DFT results

At the RPBE level, an ordered substitutional alloy with Ge occupying 1/16 of the Si sites in Si in Fd-3m, no. 227 (neutral Si15Ge cell of symmetry F-43m, in shear on (111) along [11-2], other stresses relaxed) (remark: not checked against measurements; earlier instabilities weren't tested) shows an ideal shear strength (ISS) taken as the first peak in true stress of 7.62 GPa, a γ_eng at τ_peak of 31.5 % and a Δτ_ideal/τ_ideal(pure host) of -2.3 %.
According to rev-vdW-DF2, hexagonal C in P63/mmc, no. 194 (graphitic structure, in shear on (0001) along [2-1-10], other stresses relaxed) (remark: the same calculation in r2SCAN+rVV10 missed its lab check; so low a stress is rough, and there may be a later peak) has an ideal shear strength (ISS) taken as the first peak in true stress of 0.25 GPa.
At the HSE06 on r2SCAN geometries level, hexagonal AlN in P63mc, no. 186 (wurtzite structure, in shear on (11-22) along [11-2-3], other stresses relaxed) (remark: the same calculation in r2SCAN missed its lab check) shows a τ_ideal (est. at r2SCAN γ_peak) of 13.7 GPa.
According to HSE06 on r2SCAN geometries, an ordered substitutional alloy with Ga occupying 1/4 of the In sites in InP in F-43m, no. 216 (neutral In3GaP4 cell of symmetry P-43m, in shear on (111) along [11-2], other stresses relaxed) (remark: not checked against measurements; earlier instabilities weren't tested) has a τ_ideal (est. at r2SCAN γ_peak) of 5.86 GPa.
According to GGA-PBEsol, hexagonal SiC in P63mc, no. 186 (4H polytype, in shear on (11-22) along [-1-123], other stresses relaxed) (remark: the same calculation in r2SCAN missed its lab check) has an ideal shear strength (ISS) taken as the first peak in true stress of 30.0 GPa.